Simulation summary

1. BaPt2Zn4 (I4/mmm): MACE-MPA-0 (machine-learned potential) formation energy -0.4 eV per atom
2. BaMnPF (P4/nmm): DFT (r2SCAN) formation energy -2.1 eV per atom
3. YTiO (P4/nmm): hybrid DFT (HSE06) formation energy -1.9 eV per atom
4. YVN2 (P63/mmc): MS-B86bl formation energy -1.1 eV per atom
5. NiAu2In4 (R-3m): MS1 (remark: doubtful: it includes the strain energy of another functional's geometry) formation energy -0.2 eV per atom
6. Nb3TeSe8 (C2/m): r²SCAN+D3(BJ) formation energy -0.7 eV per atom
7. HfW2ZrSi4 (Pm): DFT (PBEsol) formation energy -0.5 eV per atom
8. V2Ta (P-3m1): DFT (LDA) formation energy 0.1 eV per atom